crystal  space group  system  method  remark  result
Ir-Zn-Ga compound Ir₂ZnGa  Fm-3m  neutral V_{Ir} center, 32 atoms per supercell  r²SCAN  -  density of states within about 0.4 eV of the Fermi level 0.310 states/eV per atom
Nb-Ni compound NbNi₃  Pmmn  (0 0 1) facet, 9.0 Å thick film  mTASK  doubtful: the run may have ended in a false, metastable or unconverged electronic or spin state  density of states within about 0.2 eV of the Fermi level 0.622 states/eV per atom